Computed values

formula	space group	system	functional	remark	lowest stable q [e]
monoclinic HfO2	P21/c	Sr on Hf's site	HSE06	shallow levels aren't counted	-2